DFT results

La3Ni7Zn2 (space group No. 166)
functional: r2SCAN
width of the hyperbolic frequency range: 0.00 eV
mean ε2 over 800–2500 nm (interband only, no Drude term): 47